Simulation summary

C11H15N3O3 in P21, No. 4
functional: r2SCAN+rVV10 shifted to the HSE06 gap
refractive index at long wavelengths: 1.87
electronic permittivity: 3.50
refractive index at 589 nm: 2.08
birefringence at long wavelengths: 0.540
birefringence at 589 nm: 0.976
onset of direct absorption at 1 per μm: 2.81 eV

Rb3TlNp3S8 in R-3m
functional: r2SCAN+rVV10 shifted to the HSE06 gap
refractive index at long wavelengths: 2.68
electronic permittivity: 7.17
refractive index at 589 nm: 2.55
birefringence at long wavelengths: 0.638
birefringence at 589 nm: 0.233
onset of direct absorption at 1 per μm: 0.88 eV

rubidium silver bromide RbAg2Br3 in Cmcm, No. 63
functional: r2SCAN+rVV10 shifted to the HSE06 gap
refractive index at long wavelengths: 1.88
electronic permittivity: 3.54
refractive index at 589 nm: 1.94
birefringence at long wavelengths: 0.045
birefringence at 589 nm: 0.050
Abbe number: 19

ordered Cd0.5Zn0.5Te0.5Se0.5 in P3m1, No. 156
functional: r2SCAN+rVV10 shifted to the HSE06 gap
refractive index at long wavelengths: 2.66
electronic permittivity: 7.09
refractive index at 589 nm: 2.78
birefringence at long wavelengths: 0.056
birefringence at 589 nm: 0.202
onset of direct absorption at 1 per μm: 0.83 eV

K3GdGe3O8(OH)2 in Pnma
functional: r2SCAN shifted to the HSE06 gap
refractive index at long wavelengths: 1.63
electronic permittivity: 2.67
refractive index at 589 nm: 1.65
birefringence at long wavelengths: 0.036
birefringence at 589 nm: 0.038
Abbe number: 53

CdAuO2 in P-1
functional: r2SCAN shifted to the HSE06 gap
refractive index at long wavelengths: 2.43
electronic permittivity: 5.92
refractive index at 589 nm: 2.59
birefringence at long wavelengths: 0.316
birefringence at 589 nm: 0.418
onset of direct absorption at 1 per μm: 2.78 eV

AgC5O3NH4S in C2
functional: r2SCAN+rVV10 shifted to the HSE06 gap
refractive index at long wavelengths: 1.82
electronic permittivity: 3.32
refractive index at 589 nm: 1.86
birefringence at long wavelengths: 0.228
birefringence at 589 nm: 0.258
Abbe number: 28

cesium rubidium mercury phosphide Cs2Rb2HgP2 in R-3m, No. 166
functional: r2SCAN+rVV10 shifted to the HSE06 gap
refractive index at long wavelengths: 2.29
electronic permittivity: 5.26
refractive index at 589 nm: 2.76
birefringence at long wavelengths: 0.474
birefringence at 589 nm: 0.844
onset of direct absorption at 1 per μm: 2.31 eV

C20H12F4N2 in P21/c, No. 14
functional: r2SCAN+rVV10 shifted to the HSE06 gap
refractive index at long wavelengths: 1.95
electronic permittivity: 3.80
refractive index at 589 nm: 2.12
birefringence at long wavelengths: 0.672
birefringence at 589 nm: 0.943
onset of direct absorption at 1 per μm: 3.12 eV

K7PbBi2B15O30 in R32, No. 155
functional: r2SCAN shifted to the HSE06 gap
refractive index at long wavelengths: 1.63
electronic permittivity: 2.64
refractive index at 589 nm: 1.65
birefringence at long wavelengths: 0.014
birefringence at 589 nm: 0.015
Abbe number: 41

potassium bismuth uranium selenide K3Bi3USe8 in R-3m, No. 166
functional: r2SCAN+rVV10 shifted to the HSE06 gap
refractive index at long wavelengths: 2.59
electronic permittivity: 6.69
refractive index at 589 nm: 2.79
birefringence at long wavelengths: 0.274
birefringence at 589 nm: 0.364
onset of direct absorption at 1 per μm: 2.83 eV

C6H4MoN6O8Zn2 in I-42m
functional: r2SCAN+rVV10 shifted to the HSE06 gap
refractive index at long wavelengths: 1.70
electronic permittivity: 2.90
refractive index at 589 nm: 1.78
birefringence at long wavelengths: 0.186
birefringence at 589 nm: 0.277
Abbe number: 11